Cu5Ca [P6/mmm], r2SCAN structure by PBEsol + Boltzmann transport with a constant mean free path (remark: not checked against measurements) → transverse orbital magnetoresistance Δρ/ρ (averaged over three axes, with field times mean free path at 100 T nm) 3.1 %, transverse orbital magnetoresistance Δρ/ρ (averaged over three axes, with field times mean free path at 1000 T nm) 56 %, longitudinal orbital magnetoresistance Δρ/ρ (averaged over three axes, with field times mean free path at 100 T nm) 1.5 %, longitudinal orbital magnetoresistance Δρ/ρ (averaged over three axes, with field times mean free path at 1000 T nm) 23 %
amorphous InGaZnO4 of low density (5.24 g/cm³), Ga atom (bonded to 4 O; 2.76 Å from the defect) at an O vacancy (charge +2; the missing O was bonded to 2 Ga and 1 Zn; nearest metals Zn at 1.7 Å, Ga at 2.6 Å, Ga at 2.8 Å, Ga at 3.6 Å and Ga at 3.7 Å) by r2SCAN (remark: not checked against measurements; a learned potential made the glass; includes a lasting rearrangement of the glass; without the cell's charged background, about 0.2 eV higher per unit of positive charge; with the core hole its sign may differ) → initial-state Ga 1s binding-energy shift (relative to its element's mean in the defect-free film) 0.41 eV, initial-state Ga 1s binding-energy shift (relative to the same atom without the defect) 0.28 eV
Ni(acac) adsorbed on Al/Ni-terminated NiAl(110) precovered with 12.8 Al per nm², 0.94 nm² cell, acac: acetylacetonate by optB88-vdW//rev-vdW-DF2 (remark: the same calculation in rev-vdW-DF2 missed its lab check on clean surfaces; an adsorbed state may be short-lived) → formation energy (against Ni(s), CH4(g), H2O(g) and H2(g)) 2.69 eV
hafnium disilicide [Cmcm], hafnium self-interstitial (Hf_i) by r²SCAN + defect scattering theory (remark: not checked against measurements; less reliable, as a host atom has left its site; another form may be the real one) → residual resistivity in the dilute limit (averaged over directions) 74.2 μΩ cm per at.%, residual resistivity in the dilute limit (along a) 49.2 μΩ cm per at.%, residual resistivity in the dilute limit (along b) 131 μΩ cm per at.%, residual resistivity in the dilute limit (along c) 42.5 μΩ cm per at.%
Ir3Lu5 [P6_3/mcm], r2SCAN structure by HSE06 → mean Fermi velocity 4.57 ×10⁵ m/s
amorphous In-Ga-Zn-O (In:Ga:Zn = 1:2:1), Ga atom (bonded to 4 O; 3.18 Å from the defect) at interstitial H (charge -1; as a hydroxyl; nearest metals Zn at 2.5 Å, Zn at 2.5 Å, Zn at 2.5 Å, Ga at 3.2 Å and Ga at 3.2 Å) by r2SCAN (remark: not checked against measurements; a learned potential made the glass; metals trap two of the electrons, and in HSE06 such forms are almost never as stable as charge +1; includes a lasting rearrangement of the glass; without the cell's charged background, about 0.2 eV higher per unit of positive charge; with the core hole its sign may differ) → initial-state Ga 1s binding-energy shift (relative to its element's mean in the defect-free film) 0.16 eV, initial-state Ga 1s binding-energy shift (relative to the same atom without the defect) 0.18 eV
a regular In-O bond near the interface of amorphous SiO2 on amorphous InGaZnO4 (model 2), 0.2 Å into the amorphous SiO2 from interface 2, total charge 0, reaction: In-O + H2O → In-OH + H-O by r2SCAN (remark: one path at one site in one model; the bonds that change differ from those named; not checked against measurements) → reverse barrier 0.53 eV
gaseous Mo(CNMe), name: (methyl isocyanide)molybdenum by ωB97M-V//ωB97X-D3(BJ) (remark: a ground state's spin is unsure) → ground-state spin multiplicity 5